DFT results

DFT (PBE) run on alpha-zirconium, uniaxial strain ∥ [0001]: +0.5% (remark: without LO-TO splitting) finished: highest optical phonon frequency at Γ = 145 1/cm
DFT (PBEsol) run on GeSi3O8 in Immm, (001)-plane biaxial strain: +1.5% finished: min. optical phonon freq. at Γ (imag. as negative) = 211.3 1/cm, average electronic part of the relative permittivity = 3.730, n∞ (orientational average) = 1.931
PBE+D3(BJ) run on 1T-PtSe2 in P-3m1, +2.4% biaxial strain in the (0001) plane, other dimensions held (remark: without LO-TO splitting) finished: highest optical phonon frequency at Γ = 209 1/cm
RPBE run on TiN (titanium nitride) in Fm-3m, with the lattice vectors of HfN finished: DOS near EF (about ±0.2 eV) = 0.600 states/eV per atom, mean Fermi speed = 5.354 10⁵ m/s